DFT results

crystal & space group & system & experiment & theory & remark & result \\
\hline
ScPt$_{2}$Zn$_{3}$ & P6/mmm & - & - & r2SCAN+D3(BJ) & - & heat of formation -0.72 eV atom⁻¹ \\
MnCo & Pmma & -0.5% biaxial strain in the (001) plane & - & PET-OMat-S (machine-learned potential) & without LO-TO splitting & top zone-centre optical mode 301 1/cm \\
W$_{3}$SnS$_{6}$Se$_{2}$ & P3m1 & - & - & GFN1-xTB (tight binding) & doubtful: it relaxed to a cell whose proportions differ from the given one's by over 8% & theoretical minimum direct energy gap 0.540 eV \\
PtPd2In3 & P4/mmm & - & - & SG4 & - & V/N 17.2 Å³ per atom \\
LaIn$_{2}$BiTe$_{4}$ & P2/m & - & - & r2SCAN & - & V/N 35.9 Å³ per atom \\
elemental iodine (I) & P2/c & (001)-plane biaxial strain: -1% & - & LDA & - & strain energy 0.327 meV atom⁻¹; average in-plane stress (σ$_{xx}$ + σ$_{yy}$)/2 (tensile > 0) -0.130 GPa \\
Ti$_{4}$WNi$_{3}$ & P4/mmm & - & - & r2SCAN & - & lowest zone-centre optic mode frequency (negative when imaginary) 66.86 1/cm \\
Hg3In3As2PSe3 & Cm & +4.5% biaxial strain in the (010) plane & - & PBEsol & - & strain energy 32.93 meV atom⁻¹; average in-plane stress (σ$_{xx}$ + σ$_{yy}$)/2 (tensile > 0) 4.081 GPa \\
NaHO & Cmc21 & - & - & GW (G0W0@HSE06) & - & theoretical electronic band gap 7.27 eV \\
ordered Ti$_{0.5}$Hf$_{0.5}$Ga$_{3}$ & P4/mmm & - & - & PBEsol & doubtful & density of states within about 0.2 eV of the Fermi energy 0.531 states/eV per atom \\
Si3GeS8 & P1 & - & - & rVV10 & - & B$_{0}$ 20 GPa \\
Ti$_{3}$Cr$_{2}$ & R$\bar{3}$m & constrained to the Ti$_{3}$Mo$_{2}$ lattice & - & HSE06 & - & theoretical electronic band gap 0.00 eV \\
Si2Ge3 & Imma & - & - & r2SCAN & without LO-TO splitting & top zone-centre optical mode 475 1/cm \\
Na$_{3}$Ag$_{2}$AuF$_{6}$ & C2/m & (001)-plane biaxial strain: -1.6% & - & SevenNet-0 (machine-learned potential) & - & V/N 16.0 Å³ per atom \\
sodium carbodiimide (Na$_{2}$CN$_{2}$) & C2/m & - & - & PBEsol & - & ε(0) 6.6 \\
zinc blende ZnTe & - & -1.2% [001] uniaxial strain & unstrained ZnTe (cubic, F-43m): band gap = 2.28 eV (300 K, direct) & HSE06 & - & theoretical minimum direct energy gap 2.211 eV \\
LaLuS$_{2}$ & R$\bar{3}$m & - & - & r2SCAN & - & crystal density 7.039 g/cm³; mean nearest-neighbour (NN) spacing 2.757 Å; unit-cell edge length a 3.900 Å; unit-cell edge length c 20.31 Å; average of the 6 shortest interatomic distances from the Lu site 2.691 Å \\
Sr$_{4}$P$_{2}$BrI & R$\bar{3}$m & - & - & PET-OMat-S (machine-learned potential) & - & heat of formation -1.57 eV atom⁻¹ \\
ScCdAlO$_{4}$ & R3m & constrained to the ScZnAlO$_{4}$ lattice & - & HSE06+BSE & - & E$_{b}$^exc of the direct-exciton ground state 0.701 eV; E$_{opt}$ (first bright exciton) 3.506 eV; n$_{BSE}$(589 nm) 2.034 \\
NaAcSbH & P$\bar{6}$m2 & -1% [0001] uniaxial strain & - & rVV10 & - & strain energy 0.591 meV atom⁻¹; uniaxial stress (+ tensile, − compressive) -0.769 GPa \\
LiAgCu & P3m1 & on the lattice of PdAgCu & - & r2SCAN & - & density of states within about 0.2 eV of the Fermi energy 0.277 states/eV per atom; mean magnitude of the group velocity on the Fermi surface 10.75 10⁵ m/s; orientationally averaged unscreened plasma frequency 7.745 eV; ħω_p,ab 8.571 eV; c-axis unscreened plasma energy 5.749 eV; bulk resistivity × MFP, directional mean 9.112 10⁻¹⁶ Ω m² \\
ordered ZnS$_{0.75}$Se$_{0.25}$ & P$\bar{4}$m2 & 8 GPa & - & PBEsol & without LO-TO splitting & top zone-centre optical mode 361 1/cm \\
Al$_2$GaInSb$_2$As$_2$ & Cm & +2.4% uniaxial deformation along [010] & - & HSE06 & - & unit-cell edge length a 14.02 Å; length of lattice vector b 4.349 Å; unit-cell edge length c 7.349 Å; crystal density 4.763 g/cm³; mean nearest-neighbour (NN) spacing 2.552 Å; min. Sb–1NN distance 2.630 Å \\
CaIrB & P$\bar{6}$m2 & - & - & PBEsol & without LO-TO splitting & top zone-centre optical mode 647 1/cm \\
F6 Ra1 Sn1 & No. 148 & - & - & HSE06+BSE & - & E$_{b}$^exc of the direct-exciton ground state 2.140 eV; E$_{opt}$ (first bright exciton) 6.140 eV; n$_{BSE}$(589 nm) 1.589 \\
CaFeMnP2 & I-4m2 & - & - & MACE-MPA-0 (machine-learned potential) & doubtful: it relaxed to a cell whose proportions differ from the given one's by over 8% & V/N 14.8 Å³ per atom \\
In4N2PBi & P3m1 & - & - & PET-OMat-S (machine-learned potential) & doubtful: the cell is unstable against strain in DFT & Hill shear modulus 15.40 GPa; VRH-averaged elastic modulus E 42.20 GPa; C$_{11}$ 79.54 GPa; C$_{12}$ 46.69 GPa; C$_{13}$ 33.82 GPa; C$_{33}$ 101.5 GPa \\
V$_{2}$W$_{2}$CN$_{3}$ & Pmm2 & - & - & HSE06 & - & V/N 9.3 Å³ per atom \\
Ta$_{4}$W$_{2}$Mo$_{3}$ & P$\bar{3}$m1 & - & - & PET-MAD-S 1.6 (machine-learned potential) & - & Hill shear modulus 74.59 GPa; VRH-averaged elastic modulus E 196.3 GPa; C$_{11}$ 278.3 GPa; C$_{12}$ 128.7 GPa; C$_{13}$ 127.8 GPa; C$_{33}$ 276.1 GPa \\
Y$_{3}$Pt$_{2}$Zn & P4/mmm & constrained to the Y$_{3}$Co$_{2}$Zn lattice & - & LDA & - & density of states within about 0.2 eV of the Fermi energy 0.691 states/eV per atom \\
B20 nickel monosilicide & P2$_{1}$3 & -1.2% [111] uniaxial strain & - & r2SCAN+rVV10 & - & density of states within about 0.2 eV of the Fermi energy 0.307 states/eV per atom \\
La$_{5}$Ga & Cmmm & - & - & PBEsol & doubtful: it relaxed to a cell whose proportions differ from the given one's by over 8% & V/N 29.8 Å³ per atom \\